Calculated properties

- Mg18GeSe13S6 (R-3): r2SCAN+rVV10 bulk modulus 71 GPa
- Mg3Hf5O13 (R-3): HSE06 calculated least direct gap 5.38 eV
- ZnIn2TiO6 (Pmmn): r2SCAN volume 11.9 Å³ per atom
- CdF2·2H2O (I-4m2), (1 0 1) face: r2SCAN+rVV10 surface energy 0.44 J/m²